- alpha-Al2O3 [R-3c], Sb on Al's site, net spin 1 μB at charge -1 and 0 μB at charge -2: HSE (remark: such values missed their lab check) emission bandwidth at 0 K for hole capture by a center of charge -2 0.68 eV
- baddeleyite-type hafnium(IV) oxide, P dopant on a Hf site (PHf), N↑ − N↓ equivalent to 1 μB at q = 0 and 0 μB at q = -1: DD-r2SCAN (remark: one charge is never the lowest (negative U); the host also self-traps holes; such values missed their lab check) emission bandwidth at 0 K for hole capture by a center of charge -1 0.59 eV
- 4H-carborundum, H interstitial defect adjacent to a N interstitial defect (H_i–N_i), N↑ − N↓ equivalent to 1 μB at q = +1 and 0 μB at q = 0: r²SCAN (remark: such values missed their lab check) 0 K emission peak width (FWHM) for capture of a CBM electron by the +1 charge state 0.48 eV
- wurtzite GaN [P63mc], vacancy of Ga, net spin 0 μB at charge +1 and 1 μB at charge 0, in a metastable form at charge 0: HISS (remark: the spin is unsure; may be a broken-symmetry spin state; such values missed their lab check) 0 K emission peak width (FWHM) for capture of a CBM electron by the +1 charge state 0.42 eV, emission bandwidth at 0 K for hole capture by a center of charge 0 0.43 eV
- β-trisilicon tetranitride, Si on the N site adjacent to the N vacancy (SiN–VN), 3-fold Si-coordinated N site (mean distance 1.73 Å) and 3-fold Si-coordinated N site (mean distance 1.74 Å), total magnetic moment 1 μB for q = +3 and 0 μB for q = +2: HSE (remark: the pair isn't bound at some charges; such values missed their lab check) 0 K emission peak width (FWHM) for capture of a CBM electron by the +3 charge state 0.54 eV
- c-elemental silicon, substitutional Se impurity adjacent to a H interstitial defect (Se_Si–H_i), N↑ − N↓ equivalent to 0 μB at q = +1 and 1 μB at q = 0: HSE (remark: depends on the cell's size; such values missed their lab check) emission bandwidth at 0 K for hole capture by a center of charge 0 0.07 eV
- alpha-quartz silicon(IV) oxide [P3_221], H interstitial defect (H_i), N↑ − N↓ equivalent to 1 μB at q = 0 and 0 μB at q = -1: r²SCAN (remark: one charge is never the lowest (negative U); such values missed their lab check) emission bandwidth at 0 K for hole capture by a center of charge -1 0.67 eV
- indium gallium zinc oxide [P2/m], N dopant on an O site (NO), ordered cations, at the O site with nearest neighbours 3 In + 1 Zn (d_avg = 2.12 Å), spin moment 0 μB in the +5 charge state and 1 μB in the +4 charge state: HSE (remark: it has rearranged away from the named sites; an unsure charge correction; such values missed their lab check) 0 K emission peak width (FWHM) for capture of a CBM electron by the +5 charge state 0.56 eV
- baddeleyite (zirconium(IV) oxide), Te dopant on an O site (TeO), O sublattice position coordinated by 3 Zr atoms, mean separation 2.09 Å, total spin magnetization 1 μB (charge state +1), 0 μB (charge state 0): r²SCAN (remark: it has rearranged away from the named sites; one charge is never the lowest (negative U); the host also self-traps holes; such values missed their lab check) emission bandwidth at 0 K for hole capture by a center of charge 0 0.44 eV
- monoclinic gallium sesquioxide, O vacancy adjacent to a H interstitial defect (V_O–H_i), on O bonded to 3 Ga at 1.91 Å on average, magnetization 0 μB per cell at charge +3 and 1 μB per cell at charge +2, not the lowest-energy form at charge +3: HISS (remark: it has rearranged away from the named sites; one charge is never the lowest (negative U); the pair isn't bound at some charges; one vibration describes it poorly; the host also self-traps holes; such values missed their lab check) emission bandwidth at 0 K for hole capture by a center of charge +2 0.47 eV
- diamond-cubic Ge [Fd-3m], vacancy of Ge, net spin 1 μB at charge -3 and 0 μB at charge -4: DD-r2SCAN (remark: one charge would lose its carrier to a band; such values missed their lab check) emission bandwidth at 0 K for hole capture by a center of charge -4 0.05 eV